First-principles data

Formula, Space group, Functional, Remark, Energy of mixing from Rb2NaAs and Cs2NaAs in the P63/mmc structure [meV/atom]
trigonal Cs3RbNa2As2 (cesium rubidium sodium arsenide), P3m1, r2SCAN+D3(BJ), doubtful: it includes the strain energy of another functional's geometry, 2.602
hexagonal CsRbNaAs (cesium rubidium sodium arsenide), P6_3mc, WC, doubtful: it includes the strain energy of another functional's geometry, 5.500